Simulation summary

Formula & Symmetry & Case & Theory & Remark & Result \\
\hline
Bi2OS2 & - & sheet & DFT-PBEsol & - & electron affinity (EA) 4.08 eV \\
orthorhombic AlZrB4 & #47 & - & DFT-PBE & - & calculated band gap 0.00 eV \\
tetragonal Mn3Fe13 & #123 & - & PET-OMat-S (machine-learned potential) & without LO-TO splitting & highest optical phonon frequency at Γ 319 cm⁻¹ \\
layered perovskite Sr2MoO4 & I4/mmm & - & CHGNet 0.3.0 (machine-learned potential) & - & mean atomic volume 15.0 Å³/atom \\
tetragonal Ni3PtCo3W & #115 & uniaxially strained by -1% along [110] & DFT-PBEsol & - & net spin moment 0.39 Bohr magnetons per atom \\
orthorhombic NbWSi4 & #65 & - & PET-OMAD-S (machine-learned potential) & - & bulk modulus B0 187 GPa \\
orthorhombic TiSnSrBaO6 & #25 & - & SevenNet-l3i5 (machine-learned potential) & - & lowest zone-center optical phonon frequency (negative if imaginary) 72.21 cm⁻¹ \\
orthorhombic Zn5Se3Te2 & #44 & uniaxially strained by +2% along [001] & SevenNet-0 (machine-learned potential) & - & ΔE vs. the undeformed cell 0.996 meV/atom; uniaxial stress (tension positive) 0.633 GPa \\